4H-SiC/SiO2 heterostructure formed on the polar faces, O atom (bonded to 3 Si at 1.89 to 1.92 Å; 0.3 Å from the defect's centre; 0.9 Å into the 4H-SiC from the interface at the Si face (0001) of 4H-SiC) at a C vacancy (charge +2; 1.3 Å into the 4H-SiC from the interface at the Si face (0001) of 4H-SiC) in a stack / HSE06 ΔSCF (remark: atoms' shifts narrowly missed their lab check; one small model of the interface; atoms move off their sites; includes this model's interface dipole) / ΔEB(O 1s) referenced to the average line position inside the a-SiO2 layer without the defect: 1.66 eV
a-Al2O3/(-201) β-Ga2O3 heterostructure, O atom (bonded to 3 Al at 1.80 to 1.88 Å; 2.7 Å from the defect's centre; 1.4 Å into the amorphous Al2O3 from the interface) at an O vacancy with added 2 F (charge 0; 0.9 Å into the amorphous Al2O3 from the interface) in a stack / PBEsol ΔSCF on HSE06 geometries (remark: atoms' shifts narrowly missed their lab check; one small model of the interface; the glass has partly ordered) / O 1s core-level shift relative to the same atom in the defect-free structure: -0.30 eV / initial-state term of ΔEB(O 1s) relative to the same atom in the defect-free model: -0.40 eV / final-state relaxation contribution to the O 1s BE shift vs. the same atom with no defect: 0.10 eV
MgO (space group Fm-3m), Cu on Mg's site, charge -1, atom: O with 5 Mg at 2.00 to 2.08 Å and 1 Cu at 2.23 Å, 2.2 Å from the defect / HSE06 ΔSCF on r2SCAN geometries (remark: such values missed their lab check) / O 1s core-level shift relative to the perfect crystal: -0.82 eV
hydroxylated (0001) surface of hexagonal La2O3 with 10.0 OH groups per nm², surface O atom (bonded to 3 La, and to Al of the adsorbate; 0.7 Å below the adsorbate-free surface's top heavy atom) beside the adsorbed product of the step O-H* + AlMe2(OiPr) → O-AlMe(OiPr)* + CH4, coverage 0.83 per nm² / PBEsol ΔSCF on r2SCAN+rVV10 geometries (remark: its lab check passed, but had no case like this; one of several forms of this termination; the surface is metastable, as it has a lower form; the substrate's O line converged slowly; the product may have lower forms; a little less sure, as it converged slowly) / XPS chemical shift of O 1s from the substrate component: 0.64 eV
amorphous SiO2 surface at a coverage of 4.1 OH per nm², O atom (bonded to C and Hf; accepting an H bond from O; one of 4 alike) of intact adsorbed Hf(OiPr)4, coverage 0.34 per nm² / HSE06 ΔSCF on r2SCAN+rVV10 geometries (remark: not checked against measurements; one small patch, and a learned potential made the glass; the surface is metastable, as it has a lower form; at best metastable, as a reacted form is lower) / core-level O 1s binding-energy shift (relative to O bonded to C and Hf in gaseous Hf(OiPr)4): -0.06 eV
a-InGaZnO (In:Ga:Zn = 10:1:1), O atom (neighbours Ga at 1.82 Å (which has 4 O), In at 2.08 Å (4 O), In at 2.17 Å (5 O); 2.42 Å from the defect) at an O vacancy (charge +2; the missing O was bonded to 3 In and 1 Ga; nearest metals Ga at 2.2 Å, In at 2.3 Å, In at 2.8 Å and Ga at 3.9 Å) / LAK ΔSCF on r2SCAN geometries (remark: not checked against measurements; a learned potential made the glass; includes a lasting rearrangement of the glass; without the cell's charged background, about 0.2 eV higher per unit of positive charge) / core-electron binding energy shift ΔCEBE of O 1s from the O mean in the defect-free film: 0.65 eV
amorphous In-Ga-Zn oxide (In:Ga:Zn = 3:1:1), O atom (of a hydroxyl; neighbours Ga at 1.93 Å (which has 4 O), Zn at 2.08 Å (5 O), In at 2.22 Å (6 O); H at 1.015 Å; 1.01 Å from the defect) at interstitial H (charge -1; as a hydroxyl; nearest metals Ga at 2.4 Å, Zn at 2.5 Å, In at 2.6 Å, In at 2.8 Å and In at 2.9 Å) / r2SCAN ΔSCF (remark: a learned potential made the glass; it may ionize in a larger cell; metals trap two of the electrons, and in HSE06 such forms are almost never as stable as charge +1; includes a lasting rearrangement of the glass; without the cell's charged background, about 0.2 eV higher per unit of positive charge) / core-electron binding energy shift ΔCEBE of O 1s from the O mean in the defect-free film: 2.00 eV
a-In-Zn-O (cation ratio In:Zn = 1:5), O atom (neighbours Zn at 1.94 Å (which has 4 O), Zn at 1.98 Å (4 O), Zn at 2.02 Å (3 O), Zn at 2.07 Å (4 O); 2.95 Å from the defect) at an O vacancy holding one H (charge +1; as H on metal; the missing O was bonded to 1 In and 3 Zn; nearest metals Zn at 2.0 Å, Zn at 2.2 Å, In at 2.6 Å, Zn at 2.7 Å and Zn at 3.2 Å) / HSE06 ΔSCF on r2SCAN geometries (remark: not checked against measurements; a learned potential made the glass; without the cell's charged background, about 0.2 eV higher per unit of positive charge) / core-electron binding energy shift ΔCEBE of O 1s from the O mean in the defect-free film: -0.04 eV
amorphous InGa3Zn2O8 capped with amorphous HfO2, O atom (bonded to 3 Hf at 2.09 to 2.34 Å and 1 In at 2.38 Å; 2.5 Å from the defect's centre; 0.5 Å into the amorphous HfO2 from the interface) at an O vacancy (charge +2; 2.0 Å into the amorphous HfO2 from the interface) in a stack / PBEsol ΔSCF on HSE06 geometries (remark: atoms' shifts narrowly missed their lab check; one small model of the interface) / ΔEB(O 1s) referenced to the average line position inside the a-HfO2 layer without the defect: 1.21 eV / initial-state component of the O 1s binding-energy shift, referenced to the average peak position inside the pristine a-HfO2: 1.33 eV / core-hole relaxation contribution to the O 1s chemical shift vs. the defect-free a-HfO2 interior average: -0.12 eV
TiN(111)/orthorhombic Hf0.5Zr0.5O2/TiN(111) stack with 5.6 additional O atoms per nm², O atom (bonded to 1 Hf at 2.07 Å and 3 Ti at 2.09 to 2.34 Å; 2.9 Å from the defect's centre; 1.3 Å outside the electrode's outer plane that the polarization points towards) at Cl on N's site (0.9 Å into the electrode from the electrode's outer plane that the polarization points towards) in a stack / LAK ΔSCF on r2SCAN geometries (remark: atoms' shifts narrowly missed their lab check; one small model of the interface; the oxide has a head-to-head domain wall) / O 1s core-level shift relative to the same atom in the defect-free structure: -0.21 eV
Al2O3 on Al0.25Ga0.75N(0001), O atom (bonded to 3 Al at 1.74 to 1.85 Å; 2.9 Å from the defect's centre; 1.3 Å into the amorphous Al2O3 from the interface at the N face (000-1) of Al0.25Ga0.75N) at an N dangling bond (backed by two Ga and one Al) with S in place of the N (charge 0; 0.6 Å into the Al0.25Ga0.75N from the interface at the N face (000-1) of Al0.25Ga0.75N) in a stack / HSE06 ΔSCF (remark: atoms' shifts narrowly missed their lab check; one small model of the interface; the glass has partly ordered) / ΔEB(O 1s) referenced to the average line position inside the a-Al2O3 layer without the defect: 0.40 eV
HfO2/SiO2 bilayer on (001) silicon, O atom (bonded to 1 Si at 1.72 Å and 2 Hf at 2.03 to 2.17 Å; 1.9 Å from the defect's centre; 0.3 Å into the amorphous SiO2 from the SiO2/HfO2 interface nearest the channel's upper face) at an O vacancy (charge +2; 0.5 Å into the amorphous SiO2 from the SiO2/HfO2 interface nearest the channel's upper face) in a stack / r2SCAN ΔSCF on HSE06 geometries (remark: atoms' shifts narrowly missed their lab check; one small model of the interface; includes a wider rearrangement of the stack; the defect has rebonded away from its first site; a final state kept from drawing electrons into an empty level) / O 1s CLS vs. the average BE in the interior of the defect-free a-SiO2 layer atop the channel: 0.93 eV
monoclinic HfO2(001) film on an amorphous SiO2 substrate, O atom (bonded to 1 Si at 1.62 Å and 2 Hf at 2.19 to 2.23 Å; 2.3 Å from the defect's centre; at the interface) at an O vacancy (charge +1; spin moment 1 μB; 0.7 Å into the monoclinic HfO2 from the interface) in a stack / r2SCAN ΔSCF on HSE06 geometries (remark: atoms' shifts narrowly missed their lab check; one small model of the interface; the mean of any spin-split line) / O 1s binding energy shift with respect to the average peak position within the monoclinic HfO2 without the defect: 1.47 eV
a-InGaZnO (In:Ga:Zn = 1:3:2), O atom (neighbours Ga at 1.80 Å (which has 5 O), Zn at 2.00 Å (5 O), In at 2.12 Å (5 O); 3.04 Å from the defect) at an O vacancy (charge +2; the missing O was bonded to 2 Ga and 1 Zn; nearest metals Ga at 1.9 Å, Zn at 2.1 Å, Ga at 2.6 Å, Ga at 3.2 Å and Zn at 3.3 Å) / HSE06 ΔSCF on r2SCAN geometries (remark: not checked against measurements; a learned potential made the glass; without the cell's charged background, about 0.2 eV higher per unit of positive charge) / core-electron binding energy shift ΔCEBE of O 1s from the O mean in the defect-free film: -0.18 eV
a-In-Ga-O (cation ratio In:Ga = 1:5), O atom (of a hydroxyl; neighbours Ga at 1.87 Å (which has 4 O), Ga at 2.06 Å (5 O); H at 0.972 Å; 0.97 Å from the defect) at interstitial H (charge +1; as a hydroxyl; nearest metals Ga at 2.4 Å, Ga at 2.5 Å, Ga at 2.6 Å, Ga at 2.8 Å and Ga at 3.1 Å) / HSE06 ΔSCF on r2SCAN geometries (remark: a learned potential made the glass; includes a lasting rearrangement of the glass; without the cell's charged background, about 0.2 eV higher per unit of positive charge) / core-electron binding energy shift ΔCEBE of O 1s from the O mean in the defect-free film: 1.05 eV
a-In-Ga-O (cation ratio In:Ga = 1:2), O atom (neighbours Ga at 1.87 Å (which has 4 O), In at 2.08 Å (5 O), In at 2.11 Å (5 O)), defect-free, quenched sample 8 / HSE06 ΔSCF on r2SCAN geometries (remark: not checked against measurements; a learned potential made the glass) / core-electron binding energy shift ΔCEBE of O 1s from the O mean in the defect-free film: -0.16 eV
a-In-Ga-O (cation ratio In:Ga = 2:1), O atom (neighbours Ga at 1.84 Å (which has 4 O), Ga at 1.89 Å (4 O), In at 2.18 Å (5 O); 3.05 Å from the defect) at an O vacancy holding one H (charge -1; as H on metal; the missing O was bonded to 1 In and 2 Ga; nearest metals In at 1.5 Å, Ga at 2.1 Å, Ga at 2.1 Å, In at 3.2 Å and Ga at 3.4 Å) / HSE06 ΔSCF on r2SCAN geometries (remark: not checked against measurements; a learned potential made the glass; the structure isn't a minimum in HSE06; it may ionize in a larger cell; metals trap two of the electrons, and in HSE06 such forms are almost never as stable as charge +1; without the cell's charged background, about 0.2 eV higher per unit of positive charge) / core-electron binding energy shift ΔCEBE of O 1s from the O mean in the defect-free film: 0.53 eV
a-InGaZnO (In:Ga:Zn = 5:1:3), O atom (neighbours Zn at 1.92 Å (which has 5 O), In at 2.12 Å (5 O), Zn at 2.13 Å (4 O), In at 2.17 Å (6 O); 2.51 Å from the defect) at interstitial H (charge -1; as H on metal; nearest metals Zn at 1.7 Å, In at 1.9 Å, In at 2.7 Å, In at 3.3 Å and Ga at 3.3 Å) / r2SCAN ΔSCF (remark: not checked against measurements; a learned potential made the glass; usually not the lowest form at this charge; without the cell's charged background, about 0.2 eV higher per unit of positive charge) / core-electron binding energy shift ΔCEBE of O 1s from the O mean in the defect-free film: -0.65 eV
beta-Ga2O3 (space group C2/m), Ca on Ga's site next to interstitial Ga, charge +2, on the Ga site with 4 O at 1.84 to 1.87 Å and the Ga site with 6 O at 1.94 to 2.07 Å, atom: O with 4 Ga at 1.88 to 2.22 Å and 1 Ca at 2.59 Å, 1.8 Å from the defect / PBEsol ΔSCF on r2SCAN geometries (remark: such values missed their lab check) / O 1s core-level shift relative to the same site in the perfect crystal: 1.21 eV / ΔEB(O 1s) relative to the perfect-crystal O site average: 1.32 eV
a-Ga-Zn-O (cation ratio Ga:Zn = 1:1), O atom (of a hydroxyl; neighbours Zn at 1.91 Å (which has 4 O), Zn at 1.99 Å (4 O), Ga at 2.35 Å (5 O); H at 0.993 Å; 0.99 Å from the defect) at interstitial H (charge +1; as a hydroxyl; nearest metals Zn at 2.2 Å, Zn at 2.5 Å, Ga at 2.7 Å, Zn at 2.7 Å and Ga at 2.8 Å) / r2SCAN ΔSCF (remark: a learned potential made the glass; includes a lasting rearrangement of the glass; without the cell's charged background, about 0.2 eV higher per unit of positive charge) / core-electron binding energy shift ΔCEBE of O 1s from the O mean in the defect-free film: 1.04 eV
clean Pt(111), O atom (in CO; bonded to C) of reacted Mo(CO)6 (split into C5MoO5 (on Pt) and CO (on Pt)), coverage 0.94 per nm² / r2SCAN ΔSCF on r2SCAN+rVV10 geometries (remark: not checked against measurements; other products may be lower) / core-level shift (CLS) of O 1s, after addition of the surface's pre-adsorption work function, with respect to O bound to C in the free hexacarbonylmolybdenum(0) molecule: -1.44 eV / initial-state part of the O 1s shift (relative to O bonded to C in gaseous hexacarbonylmolybdenum, after adding the adsorbate-free surface's work function): 0.62 eV / final-state (screening) part of the O 1s shift (relative to O bonded to C in gaseous hexacarbonylmolybdenum, after adding the adsorbate-free surface's work function): -2.06 eV
tetragonal SrTiO3, scandium–scandium complex (ScTi–ScTi), charge 0, atom: O with 2 Sc at 1.98 to 2.02 Å and 2 Sr at 2.47 to 2.56 Å, 2.0 Å from the defect / PBEsol ΔSCF on r2SCAN geometries (remark: such values missed their lab check) / O 1s core-level shift relative to the same site in the perfect crystal: -0.40 eV / ΔEB(O 1s) relative to the perfect-crystal O site average: -0.40 eV
a-In-Zn-O (cation ratio In:Zn = 1:2), O atom (neighbours Zn at 1.92 Å (which has 4 O), Zn at 2.13 Å (5 O), In at 2.19 Å (6 O), In at 2.24 Å (5 O)), defect-free, quenched sample 4 / r2SCAN ΔSCF (remark: not checked against measurements; a learned potential made the glass) / core-electron binding energy shift ΔCEBE of O 1s from the O mean in the defect-free film: 0.05 eV
cubic Y2O3 (space group Ia-3, no. 206), silicon–vacancy complex (SiY–VO), charge -3, on the Y site with 6 O at 2.25 to 2.33 Å, atom: O with 1 Si at 1.77 Å and 3 Y at 2.23 to 2.35 Å, 1.8 Å from the defect / HSE06 ΔSCF on r2SCAN geometries (remark: such values missed their lab check) / O 1s core-level shift relative to the perfect crystal: -0.28 eV
amorphous InGaZnO4 capped with amorphous Al2O3, O atom (bonded to 1 Al at 1.81 Å and 2 Ga at 1.88 to 1.94 Å; 4.5 Å from the defect's centre; 0.1 Å into the amorphous Al2O3 from the interface) at an O vacancy (charge +2; 0.2 Å into the amorphous InGaZnO4 from the interface) in a stack / PBEsol ΔSCF on HSE06 geometries (remark: atoms' shifts narrowly missed their lab check; one small model of the interface; includes a wider rearrangement of the stack; not converged with the cell's size) / O 1s core-level shift relative to the same atom in the defect-free structure: 0.67 eV / initial-state term of ΔEB(O 1s) relative to the same atom in the defect-free model: 0.62 eV
a-Ga-Zn-O (cation ratio Ga:Zn = 1:2), O atom (of a hydroxyl; neighbours Ga at 1.96 Å (which has 6 O), Zn at 2.07 Å (4 O); H at 0.970 Å; 0.97 Å from the defect) at interstitial H (charge -1; as a hydroxyl; nearest metals Ga at 2.4 Å, Ga at 2.6 Å, Zn at 2.6 Å, Zn at 2.8 Å and Zn at 3.0 Å) / HSE06 ΔSCF on r2SCAN geometries (remark: a learned potential made the glass; metals trap two of the electrons, and in HSE06 such forms are almost never as stable as charge +1; without the cell's charged background, about 0.2 eV higher per unit of positive charge) / core-electron binding energy shift ΔCEBE of O 1s from the O mean in the defect-free film: 1.15 eV
hydroxyl-covered wurtzite-type ZnO(0001) bearing 5.6 bridge-bonded OH groups per square nanometer, O atom (bonded to H and C, and to Zn of the surface; accepting an H bond from O, donating an H bond to O) of intact adsorbed acetylacetone (enol), coverage 0.92 per nm² / PBEsol ΔSCF on r2SCAN+rVV10 geometries (remark: not checked against measurements; the slab has an unscreened polarization field; at best metastable, as a reacted form is lower; a bond of the surface opens) / ΔEB(O 1s) relative to O bonded to H and C in the free Hacac molecule: -3.11 eV
Si(001) with an overlayer of Al2O3, O atom (bonded to 3 Al at 1.82 to 2.11 Å; 4.7 Å from the defect's centre; 6.7 Å into the amorphous Al2O3 from the interface) at an O vacancy (charge +2; 3.8 Å into the amorphous Al2O3 from the interface) in a stack / PBEsol ΔSCF on HSE06 geometries (remark: atoms' shifts narrowly missed their lab check; one small model of the interface; includes a wider rearrangement of the stack; an unsure alignment; a final state kept from drawing electrons into an empty level) / O 1s core-level shift relative to the same atom in the defect-free structure: 1.51 eV / initial-state term of ΔEB(O 1s) relative to the same atom in the defect-free model: 1.69 eV / final-state relaxation contribution to the O 1s BE shift vs. the same atom with no defect: -0.18 eV
Si(001) with an overlayer of SiO2, O atom (bonded to 2 Si at 1.63 to 1.64 Å with an angle of 149°; 1.6 Å from the defect's centre; 0.7 Å into the Si from the interface) at a Si dangling bond (backed by two Si and one O) (charge 0; spin moment 1 μB; 1.3 Å into the Si from the interface) in a stack / HSE06 ΔSCF (remark: atoms' shifts narrowly missed their lab check; one small model of the interface; the mean of any spin-split line) / O 1s core-level shift relative to the same atom in the defect-free structure: -0.08 eV
model 2 of an amorphous SiO2 film on amorphous InGaZnO4, O atom (bonded to 1 H at 0.97 Å, 2 Zn at 2.00 to 2.10 Å and 1 In at 2.24 Å; bonded to the added H; 2.6 Å into the amorphous InGaZnO4 from the interface) at an O vacancy with added H and F (charge +2; 0.9 Å into the amorphous InGaZnO4 from the interface) in a stack / r2SCAN ΔSCF on HSE06 geometries (remark: atoms' shifts narrowly missed their lab check; one small model of the interface) / O 1s core-level shift relative to the same atom in the defect-free structure: 3.06 eV
a-Ga-Zn-O (cation ratio Ga:Zn = 1:5), O atom (of a hydroxyl; neighbours Zn at 1.98 Å (which has 4 O), Zn at 2.12 Å (4 O), Zn at 2.25 Å (3 O); H at 0.994 Å; 0.99 Å from the defect) at interstitial H (charge -1; as a hydroxyl; nearest metals Zn at 2.5 Å, Zn at 2.5 Å, Zn at 2.8 Å, Zn at 2.9 Å and Ga at 3.0 Å) / LAK ΔSCF on r2SCAN geometries (remark: a learned potential made the glass; metals trap two of the electrons, and in HSE06 such forms are almost never as stable as charge +1; includes a lasting rearrangement of the glass; without the cell's charged background, about 0.2 eV higher per unit of positive charge) / core-electron binding energy shift ΔCEBE of O 1s from the O mean in the defect-free film: 1.76 eV
a-InGaZnO (In:Ga:Zn = 3:2:1), O atom (of a hydroxyl; neighbours In at 2.23 Å (which has 6 O), In at 2.27 Å (6 O), In at 2.27 Å (6 O); H at 0.972 Å; 0.97 Å from the defect) at interstitial H (charge -1; as a hydroxyl; nearest metals In at 2.6 Å, In at 2.6 Å, Ga at 2.7 Å, In at 2.7 Å and Ga at 3.0 Å) / HSE06 ΔSCF on r2SCAN geometries (remark: a learned potential made the glass; it may ionize in a larger cell; metals trap two of the electrons, and in HSE06 such forms are almost never as stable as charge +1; without the cell's charged background, about 0.2 eV higher per unit of positive charge) / core-electron binding energy shift ΔCEBE of O 1s from the O mean in the defect-free film: 1.25 eV